Task: estimate the RPBE//rev-vdW-DF2 result for HCHO adsorbed on Rh(100) (remark: the same calculation in rev-vdW-DF2 missed its lab check).
Answer: surface binding energy of the adsorbate, Eb (negative if bound) -0.63 eV and formation energy referenced to gas-phase CH₄, H₂O and H₂ 1.73 eV

Q: What does optB88-vdW//rev-vdW-DF2 give for Ru(cymene)(chd) adsorbed on Ru(0001) precovered with 5.7 CO per nm² (1.59 nm² cell, chd: 1,3-cyclohexadiene, cymene: p-cymene) (remark: the same calculation in rev-vdW-DF2 missed its lab check on clean surfaces)?
A: The surface binding energy of the adsorbate, Eb (negative if bound) is -2.06 eV and the ΔΔE_ads vs. clean surface (positive = weaker binding) is -0.30 eV.